## Pt5MnAs in P4/mmm
r²SCAN results
enthalpy of formation: -0.43 eV per atom

## Ta3LiC4 in Pm-3m
r²SCAN results
enthalpy of formation: -0.32 eV per atom

## Al2ZrSc2C3O2 in R3m
r²SCAN results
enthalpy of formation: -1.69 eV per atom

## LiBeN in P4/nmm
r²SCAN results
enthalpy of formation: -0.96 eV per atom

## calcium dibromide in Pnma
r²SCAN results
enthalpy of formation: -2.23 eV per atom
observed: CaBr2 (Pnnm): formation enthalpy = -682.8 kJ/mol

## PdPS in P21/c
r²SCAN results
enthalpy of formation: -0.48 eV per atom

## Be2Pt3Sr in P6/mmm
r²SCAN results
enthalpy of formation: -0.89 eV per atom

## Sn2Cs2BrCl5 in P21/c
r2SCAN+rVV10 results
enthalpy of formation: -1.66 eV per atom

## cesium lanthanum double tungstate in P-3m1
r²SCAN results
enthalpy of formation: -2.71 eV per atom

## cubic caesium calcium iodide
r2SCAN+rVV10 results
enthalpy of formation: -1.83 eV per atom

## PtIrLi2 in R-3m
r2SCAN+rVV10 results
enthalpy of formation: -0.39 eV per atom

## MgLi2Br4 in Pmn21
r²SCAN results
enthalpy of formation: -1.70 eV per atom

## Sn5Sr13Te18 in Cm
r2SCAN+rVV10 results
enthalpy of formation: -1.53 eV per atom

## In3AsSe3 in P63mc
r2SCAN+rVV10 results
enthalpy of formation: -0.57 eV per atom

## Li2MgZrO4 in I-4m2
r²SCAN results
enthalpy of formation: -2.95 eV per atom

## Ta3Pb2TlO10 in Pmm2
r²SCAN results
enthalpy of formation: -2.47 eV per atom

## In2O6C4 in C2/m
r2SCAN+rVV10 results
enthalpy of formation: -0.95 eV per atom

## MoNbSi4 in F222
GGA-PBEsol results
enthalpy of formation: -0.55 eV per atom

## BiSbCl4 in P1
r2SCAN+rVV10 results
enthalpy of formation: -0.94 eV per atom

## CrAgGeS4 in Imma
r²SCAN results
enthalpy of formation: -0.57 eV per atom

## RuSrH8 in P21/m
r2SCAN+rVV10 results
enthalpy of formation: -0.32 eV per atom

## CdAg2Lu2Se5 in C2/m
r2SCAN+rVV10 results
enthalpy of formation: -1.18 eV per atom

## RuHfP in Pnma
r²SCAN results
enthalpy of formation: -1.16 eV per atom

## YTeSeS in Cmcm
r2SCAN+rVV10 results
enthalpy of formation: -1.43 eV per atom